DFT results

| Compound | Case | Functional | Remark | Result |
|---|---|---|---|---|
| gas-phase ion-pair formation e⁻ + Si(OMe)2(OiPr) → Si(OMe)(OiPr)⁺ + OCH3⁻ + e⁻ | - | ωB97M-V//ωB97X-D3(BJ) | not checked against measurements | reaction threshold energy from thermochemistry at 0 K 9.54 eV |
| gas-phase ion-pair formation e⁻ + SnCl4(SMe2) → SnCl4⁻ + Me2S⁺ + e⁻ | - | r²SCAN-D4//ωB97X-D3(BJ) | not checked against measurements | reaction threshold energy from thermochemistry at 0 K 6.35 eV |
| the reaction SiFI3* → SiFI2* + I* on Si-terminated NiSi2(111) | - | harmonic transition-state theory on RPBE//rev-vdW-DF2 | the saddle is mainly another motion than the bond's breaking; the reactant is unbound in this method, so this means little | log₁₀ of the forward rate constant kf (s⁻¹) at 200 °C 8.6; log₁₀ of the forward rate constant kf (s⁻¹) at 300 °C 9.3; log₁₀ of the forward rate constant kf (s⁻¹) at 400 °C 9.8 |
| pristine AlN(10-10) | surface Al atom (bonded to 3 N, and to Cl of the adsorbate; level with the adsorbate-free surface's top heavy atom; Al-N 1.78 to 1.90 Å, Al-adsorbate Cl 2.35 Å; one of 2 alike) beside intact adsorbed ZrCl4, coverage 1.08 × 10¹⁴ cm⁻² | r²SCAN ΔSCF on r²SCAN+rVV10 geometries | its lab check passed, but had no case like this; its calibration, in a metal, may not carry over | Al 2p3/2 core ionization energy (relative to the vacuum level of the surface with no adsorbate, calibrated using one experimental peak) 78.07 eV |